rev-vdW-DF2 run on H at a subsurface interstitial site of Rh(111), weakest-bound H at 10.6 atoms/nm² (6/cell), most stable site at 2.15–4.3 Å depth, others still adsorbed (remark: this method missed its lab check on pure metals) finished: energy relative to H on the surface = 0.79 eV